{"compound": "stishovite (silicon dioxide)", "system": "(100) surface, film thickness 12.7 Å", "method": "DFT-r2SCAN", "E_surf [J m⁻²]": 1.33, "experiment": "SiO2 (phase not stated): mean surface energy 0.287 J/m² (surface free energy in vacuo)"}
{"compound": "Cd4SSeTe2", "space_group": "R3m", "system": "Ga_Cd (next to 3 Se and 1 Te), sublattice concentration 1/16", "method": "DFT-PBEsol", "remark": "doubtful", "ΔE_sub [eV]": 0.73}
{"compound": "AlB2", "system": "(11-20) film, about 8 Å thick", "method": "WC", "electronic DOS in a window of about ±0.2 eV centered on the Fermi energy [states/eV per atom]": 0.176}
{"compound": "IrLi", "space_group": "P-6m2", "system": "(11-20) surface, film thickness 4.0 Å", "method": "DFT (LDA)", "electronic DOS in a window of about ±0.2 eV centered on the Fermi energy [states/eV per atom]": 1.103}
{"compound": "Zn2SSe", "space_group": "R3m", "system": "V_Zn^0 (next to 3 S and 1 Se), supercell of 28 atoms", "method": "DFT-PBEsol", "average displacement of first-nearest-neighbor atoms away from the defect site [Å]": -0.060, "max. displacement of host atoms [Å]": 0.179}
{"compound": "CdZn3Se4", "space_group": "I-42m", "method": "MACE-MPA-0+D3(BJ) (machine-learned potential)", "B0 [GPa]": 26}
{"compound": "Al3InGa4As8", "space_group": "P3m1", "method": "PET-MAD-S 1.6 (machine-learned potential)", "GH [GPa]": 37.81, "E_Hill [GPa]": 94.89, "C11 [GPa]": 119.9, "C12 [GPa]": 43.17, "C13 [GPa]": 28.32, "C33 [GPa]": 141.6}
{"compound": "aluminum nitride", "system": "(11-20) surface, film thickness 4.7 Å", "method": "r2SCAN+D4", "ionization potential [eV]": 5.52, "experiment": "AlN (P63mc): ionisation energy 9.5 eV (air-exposed epitaxial film, unchanged after sputter and anneal, synchrotron ARUPS)"}